Computed values

DFT (PBEsol) run on Fe7Ni9 (space group I4/mmm) (remark: not the ground state; doubtful: it relaxed to a cell whose proportions differ from the given one's by over 8%) finished: magnetization M = 0.7 μ_B/atom
r2SCAN meta-GGA run on MgLa2Co2 (space group Cmmm), +1.2% uniaxial strain along [001] finished: magnetization M = 0.4 μ_B/atom
r2SCAN meta-GGA run on VHfS2Se2 (space group P-3m1) finished: magnetization M = 0.2 μ_B/atom
r2SCAN meta-GGA run on Cr2O3 (space group Immm), spins up-up-down finished: magnetization M = 0.4 μ_B/atom
r²SCAN+rVV10 run on MnN2Se2 (space group P-3m1), +3% biaxial strain in the (0001) plane finished: magnetization M = 0.6 μ_B/atom
rVV10 run on Cr2Ni2AgAu3 (space group Fmmm), on the lattice of Cr2Pd2AgAu3 finished: magnetization M = 1.0 μ_B/atom
MS-B86bl run on TiV3Mn4 (space group Fmmm) finished: magnetization M = 0.0 μ_B/atom
OFR2 run on HfV2In (space group P4/mmm), on the lattice of HfZr2In finished: magnetization M = 1.1 μ_B/atom
HISS run on Co3Pt4Cu5 (space group P3m1), +1.5% uniaxial strain along [11-20] finished: magnetization M = 0.5 μ_B/atom
PBEsol+SOC run on MnFeCoNi (space group I-4m2) finished: magnetization M = 1.0 μ_B/atom [expt.: MnFeCoNi (fcc, Fm-3m): saturation moment per atom = 0.19 μB (as-cast, not at 0 K)]
PBEsol+SOC run on La3FeO6 (space group Cmc2_1) finished: magnetization M = 0.5 μ_B/atom
r2SCAN meta-GGA run on EuPt4Ag (space group F-43m) (remark: not the ground state) finished: magnetization M = 1.1 μ_B/atom
OFR2 run on TiV3SSe7 (space group Pm), on the lattice of TiMo3SSe7 finished: magnetization M = 0.3 μ_B/atom
BEEF-vdW run on Ni2CoAl3 (space group Cmmm), on the lattice of Ru2CoAl3 finished: magnetization M = 0.1 μ_B/atom
DFT (PBEsol) run on Na2LiFeH6 (space group P-3m1), spins up-up-down finished: magnetization M = 0.0 μ_B/atom
PBEsol+SOC run on Fe6Ga2N (space group P4/mmm) finished: magnetization M = 1.0 μ_B/atom